strontium-intercalated graphite (SrC6) by DFT-r2SCAN => net spin moment 0.00 μ_B/atom
antifluorite dipotassium telluride by r2SCAN+rVV10 => net spin moment 0.00 μ_B/atom
Pb6WO6(BO3)2 (space group Cmcm, #63) by r2SCAN+rVV10 => net spin moment 0.00 μ_B/atom
MnPt7Ge2 (space group I4/mmm, #139) by DFT-r2SCAN => net spin moment 0.00 μ_B/atom
cesium hexafluorobromate(V) (CsBrF6) (space group R-3, #148) by HSE06+D3 => net spin moment 0.00 μ_B/atom
D022 TaAl3 (space group I4/mmm) by DFT-r2SCAN => net spin moment 0.00 μ_B/atom
BaCa6Mg6 (space group Immm, #71) by DFT-r2SCAN => net spin moment 0.00 μ_B/atom
Ir3Ge7-type trimolybdenum heptaantimonide by DFT-r2SCAN => net spin moment 0.00 μ_B/atom
Sr4Zr3TiO12 (space group P-1) by DFT-HSE06 => net spin moment 0.00 μ_B/atom
CsK2Sc(PO4)2 (space group P-3m1, #164) by DFT-r2SCAN => net spin moment 0.00 μ_B/atom
ZrFe3Ge2 (space group P21/m) by DFT-r2SCAN => net spin moment 1.29 μ_B/atom
ordered MgTe0.25Se0.5S0.25 (space group P-4m2, #115) by r2SCAN+rVV10 => net spin moment 0.00 μ_B/atom
LiGdTe2 (space group P3m1) by DFT-r2SCAN (remark: the magnetic order is undecided) => net spin moment 1.75 μ_B/atom
Bi4GeS7 (space group P-3m1) by HSE06+D3 => net spin moment 0.00 μ_B/atom
Zn2InSbO6 (space group R3, #146) by DFT-r2SCAN => net spin moment 0.00 μ_B/atom
InAs3Se6 (space group P21/m, #11) by r2SCAN+rVV10 => net spin moment 0.00 μ_B/atom
LiFe2 (space group Fd-3m, #227) by DFT-r2SCAN => net spin moment 1.77 μ_B/atom
Sr2Mg2Cd15 (space group R-3m) by DFT-r2SCAN => net spin moment 0.00 μ_B/atom
Ba2CuGe2O7 (space group P-421m, #113) by r2SCAN+U => net spin moment 0.00 μ_B/atom
ordered Zr0.25Ti0.75Al (space group P4/mmm, #123) by DFT-r2SCAN (remark: the magnetic order is undecided) => net spin moment 0.00 μ_B/atom
ZrTiPd (space group Amm2) by DFT-r2SCAN (remark: the magnetic order is undecided) => net spin moment 0.09 μ_B/atom
Ce2ZnBi4 (space group P-4m2, #115) by DFT-r2SCAN (remark: the magnetic order is undecided) => net spin moment 0.00 μ_B/atom
elemental terbium (Tb) (space group P63/mmc, #194) by optB86b-vdW (remark: 4f moments left out) => net spin moment 0.00 μ_B/atom [experimental value: Tb (phase not stated): saturation moment per atom = 9.34 μB (ground state)]
palladium(II) selenate (PdSeO4) (space group C2/c, #15) by HSE06+D3 => net spin moment 0.00 μ_B/atom
Rb2HfS3 (space group Pnma, #62) by r2SCAN+rVV10 => net spin moment 0.00 μ_B/atom
NaLiMgCl4 (space group Imma, #74) by DFT-HSE06 => net spin moment 0.00 μ_B/atom
half-Heusler zirconium nickel stannide by r2SCAN+rVV10 => net spin moment 0.00 μ_B/atom
Sc2CuAl3 (space group R-3m, #166) by DFT-r2SCAN (remark: the magnetic order is undecided) => net spin moment 0.00 μ_B/atom
ordered AgCd0.5Zn1.5GaS4 (space group P1, #1) by DFT-r2SCAN => net spin moment 0.00 μ_B/atom
NiRu3Al4 (space group Im-3m, #229) by DFT-r2SCAN => net spin moment 0.00 μ_B/atom
Ti4ZnBi2 (space group I4/mcm, #140) by DFT-PBEsol => net spin moment 0.00 μ_B/atom
InSb3Se6 (space group R3m, #160) by HSE06+D3 => net spin moment 0.00 μ_B/atom